Computed values

At the r2SCAN+U level, Ca₂V₃O₈ (P6₃, #173) shows a net magnetic moment of 0.00 μB per atom.

At the r2SCAN+U level, ZnCrO(AsO₄) (Pnma, #62) shows a net magnetic moment of 0.38 μB per atom.

According to r2SCAN+U, MnNpO₄(OH)₂ (P1̄, #2) has a net magnetic moment of 0.40 μB per atom.

According to r2SCAN+rVV10, Ba2AlPuS5 (Cmc21) has a net magnetic moment of 0.56 μB per atom.

According to r2SCAN meta-GGA, MnNi4Si (C2/m) has a net magnetic moment of 0.00 μB per atom.

At the r2SCAN meta-GGA level, Sc₃MnPd₁₂ (P4/mmm, #123) shows a net magnetic moment of 0.28 μB per atom.

At the r2SCAN+rVV10 level, C18H12CuN6S4 (P-1) shows a net magnetic moment of 0.02 μB per atom.

At the r2SCAN meta-GGA level, LiLaAmSbO6 (P-1) shows a net magnetic moment of 0.60 μB per atom.

According to r2SCAN meta-GGA, Ti₂Cu₂Al (P4₂/mnm, #136) has a net magnetic moment of 0.18 μB per atom.

At the r2SCAN+rVV10 level, Fr₂PdCl₅ (P4/mmm, #123) shows a net magnetic moment of 0.00 μB per atom.

According to r2SCAN meta-GGA, TiMnPt₁₄ (P4/mmm, #123) has a net magnetic moment of 0.00 μB per atom.

According to r2SCAN meta-GGA, La2Co2Cl (P-6m2) has a net magnetic moment of 0.51 μB per atom.

At the r2SCAN meta-GGA level, KBaOsO₄ (I4mm, #107) shows a net magnetic moment of 0.00 μB per atom.

At the r2SCAN+U level, NaCoFeF₆ (P3̄1c, #163) shows a net magnetic moment of 0.00 μB per atom.

According to r2SCAN+U, TlNiMo₂O₈ (P3̄m1, #164) has a net magnetic moment of 0.00 μB per atom.

At the r2SCAN meta-GGA level, TaV₄Sb₄ (I4/m, #87) shows a net magnetic moment of 0.00 μB per atom.

At the r2SCAN meta-GGA level, MoCr₄Ga (F4̄3m, #216) shows a net magnetic moment of 0.00 μB per atom.

At the r2SCAN meta-GGA level, TiMnPd₄ (C2/m, #12) shows a net magnetic moment of 0.00 μB per atom.

According to r2SCAN+U, Rb₅Ti₂F₁₂ (P1, #1) has a net magnetic moment of 0.05 μB per atom.

According to r2SCAN meta-GGA, YSc₂Se (Cmcm, #63) has a net magnetic moment of 0.21 μB per atom.

According to r2SCAN+rVV10, Eu2H2IBr (P4mm) has a net magnetic moment of 2.33 μB per atom.

According to r2SCAN meta-GGA, YCo₃ (R3̄m, #166) has a net magnetic moment of 0.00 μB per atom. Experiment gives YCo3 (phase not stated) a saturation moment per atom of 0.38 μB (4.2 K, crystalline compound).

According to r2SCAN meta-GGA, HfCo₂Pd (P4/mmm, #123) has a net magnetic moment of 0.46 μB per atom.

According to r2SCAN+U, CaLa₂VO₆ (R3̄, #148) has a net magnetic moment of 0.10 μB per atom.

At the r2SCAN meta-GGA level, Eu₂YbSbO₆ (P2₁/c, #14) shows a net magnetic moment of 1.30 μB per atom.

According to r2SCAN meta-GGA, Ca₂NpO₄ (Pbam, #55) has a net magnetic moment of 0.00 μB per atom.

According to r2SCAN meta-GGA, Y₂MnB₁₀ (Pbam, #55) has a net magnetic moment of 0.00 μB per atom.

At the r2SCAN meta-GGA level, BaSrAm₂O₆ (P2₁/m, #11) shows a net magnetic moment of 0.00 μB per atom.

According to r2SCAN meta-GGA, Y5Ru2Ga (I4/mcm) has a net magnetic moment of 0.04 μB per atom.

At the r2SCAN meta-GGA level, Sc2CoCuSn2 (P3m1) shows a net magnetic moment of 0.00 μB per atom.

According to r2SCAN meta-GGA, Cr2Ni3Pt4 (C2/m) has a net magnetic moment of 0.00 μB per atom.

According to r2SCAN meta-GGA, Ca2Os2O7 (Fd-3m) has a net magnetic moment of 0.00 μB per atom.